DFT results

* Ca-substituted ZnO in the zinc blende structure, with a Ca cation site fraction of 8.33%, stress-free, one quasi-random Zn44Ca4O48 cell: r2SCAN+rVV10 mean Bader charge of Zn 1.27 e, mean Bader charge of Ca 1.53 e, mean Bader charge of O -1.29 e
* a random zinc-blende ZnSe0.5Te0.5 alloy: r2SCAN meta-GGA mean Bader charge of Zn 0.72 e, mean Bader charge of Se -0.84 e, mean Bader charge of Te -0.61 e